At the PBEsol+DMFT level, a (101)-oriented SrRu2Ge2 surface [I4/mmm] (7.9 Å film) shows a largest long-lived d-shell local moment in the paramagnetic state of 0.242 μ_B, a maximum equal-time d-shell moment of 1.455 μ_B and a quasiparticle mass enhancement 1/Z of 1.230.
At the WC level, a (110)-oriented full-Heusler TiRu2Ge surface (10.6 Å film) shows an electron work function of 4.43 eV.
At the DFT-HSE06 level, MgScNO [P4/mmm] shows a volume per atom of 10.5 Å³/atom.
According to DFT (LDA), Tl_In (site 2 of 2) in Y12In3Al [P4/mmm] (1 in 6) (remark: doubtful: it includes the strain energy of another functional's geometry) has a substitutional energy of 0.18 eV.
According to DFT (LDA), V_Ca× (next to 1 Ca, 3 La and 12 Zn) in Ca3LaZn8 [P3] (36-atom cell) has an electronic density of states near the Fermi level (within about 0.4 eV) of 0.522 states/eV per atom.
According to DFT-r2SCAN, Sn substituting for Sb (site 6 of 8) in In3GaSb4 [Cm] (1 in 24) has a substitutional energy of 0.86 eV.
At the DFT-r2SCAN level, Nb2AlC MAX phase [P63/mmc] shows an electronic density of states near the Fermi level (within about 0.4 eV) of 0.340 states/eV per atom.
According to DFT (LDA), a (100)-oriented β-RbCrCl3 surface [C2/m] (12.0 Å film) (remark: not the ground state) has a maximum local spin moment of 3.688 μ_B.
At the DFT-r2SCAN level, S_P× in KNa2PO3S [Cm] (32-atom cell) shows a calculated HOMO-LUMO energy gap ΔE_HL of 1.189 eV.
At the DFT-PBEsol level, ZrTa5Ru6 [P2/m] shows an elastic-constant Debye temperature T_D of 326.9 K.
According to HSE12, Sn4Si2Ge5N [Amm2] (far pair) has an electronic density of states near the Fermi level (within about 0.4 eV) of 0.066 states/eV per atom.
According to optB86b-vdW, Y4AlS3 [Cmmm] has an electronic density of states near the Fermi level (within about 0.4 eV) of 0.380 states/eV per atom.
According to DFT-r2SCAN, Ge3Si5 [I-42m] has a unit cell dimension a of 5.524 Å and a unit-cell parameter c of 11.02 Å.
At the DFT-r2SCAN level, MnPt5 [Cmmm] (remark: doubtful: it includes the strain energy of another functional's geometry) shows a ΔE_f of -0.35 eV/atom.
According to DFT-PBEsol, the (100) surface of IrBiS [Pca21] (9.2 Å film) has an electron work function of 4.63 eV.
According to DFT-r2SCAN, Ti_Zr (site 1 of 2) in HfZrMoN3 [P-6m2] (1 in 8) has a substitutional energy of 0.06 eV.